Computed values

MS-B86bl predicts that In4PAs2Sb (P-4m2) has a cell volume per atom of 29.8 Å3/atom.

DFT-HSE06 gives Al3GaAs2PSb (Pm) (-1% biaxial strain in the (001) plane) a cell volume per atom of 23.5 Å3/atom.

r2SCAN+D3(BJ) gives 3R-NbS2 (R3m) a cell volume per atom of 19.4 Å3/atom.

SevenNet-0 (machine-learned potential) predicts that TaIr3Al2 (P4/mmm) has a cell volume per atom of 14.4 Å3/atom.